bond scission in adsorbed SiBr₂N(CH₃)₂ yielding SiBrN(CH₃)₂* + Br* on the Si/Ti-terminated (131) plane of the C54 polymorph of TiSi₂ (Miller indices for a < b < c) was studied in harmonic transition-state theory on rev-vdW-DF2 (remark: this method missed its lab check on barriers; a bond is so stretched that an adsorbate may be little more than its pieces; the path may not begin at the reactant's pose), where its log10 of the forward rate coefficient in s⁻¹ at 200 °C equals 10.9, its log10 of the forward rate coefficient in s⁻¹ at 300 °C equals 10.9 and its log10 of the forward rate coefficient in s⁻¹ at 400 °C equals 10.9.
the dissociation of adsorbed SiI₂N(CH₃)₂ into adsorbed N(CH₃)₂ and SiI₂ on the Si-terminated Mo₅Si₃(110) surface was studied in harmonic transition-state theory on r2SCAN+rVV10//rev-vdW-DF2 (remark: the same calculation in rev-vdW-DF2 missed its lab check on barriers), where its log10 of the forward rate coefficient in s⁻¹ at 200 °C equals 8.1, its log10 of the forward rate coefficient in s⁻¹ at 300 °C equals 9.1, its log10 of the forward rate coefficient in s⁻¹ at 400 °C equals 9.8 and its common logarithm of the rate constant of the back reaction in s⁻¹ per site, at 300 °C and unit coverages equals 2.0.
the surface reaction Al(N(CH₃)₂)(C5H4C2H5)(ad) → Al(N(CH₃)₂)(ad) + C5H4C2H5(ad) on Al/Ir-terminated IrAl (110) was studied in harmonic transition-state theory on r2SCAN+rVV10//rev-vdW-DF2 (remark: the same calculation in rev-vdW-DF2 missed its lab check on barriers; an adsorbate's ring lies on the surface, and has nearly left its metal), where its log10 of the forward rate coefficient in s⁻¹ at 200 °C equals 8.3, its log10 of the forward rate coefficient in s⁻¹ at 300 °C equals 9.2 and its log10 of the forward rate coefficient in s⁻¹ at 400 °C equals 9.9.
Within harmonic transition-state theory on optB88-vdW//rev-vdW-DF2, the dissociation of adsorbed SiH₃SiHSiH₃ into adsorbed SiH₃SiH and SiH₃ on Ni/Si-terminated NiSi(010) (lattice parameters b < a < c) (remark: the same calculation in rev-vdW-DF2 missed its lab check on barriers; the surface itself rearranges; an adsorbate has partly split) is found to have a log10 of the forward rate coefficient in s⁻¹ at 200 °C of 11.1, a log10 of the forward rate coefficient in s⁻¹ at 300 °C of 11.5 and a log10 of the forward rate coefficient in s⁻¹ at 400 °C of 11.7.